First-principles data

InGa3AlAs5 (space group C2) (C2 order with 40% unlike pairs) was studied in MACE-MPA-0 (machine-learned potential), where its E_rel (reference: Imm2 ordering, 40% unlike pairs) equals 1.106 meV per atom.